Simulation summary

r²SCAN+rVV10 gives Fr2PaPo3 (space group C2/m) an energy above the convex hull of 0.0 meV atom⁻¹, a crystallographic density Dx of 7.45 g/cm3 and a formation energy per atom including spin-orbit coupling of -0.883 eV/atom.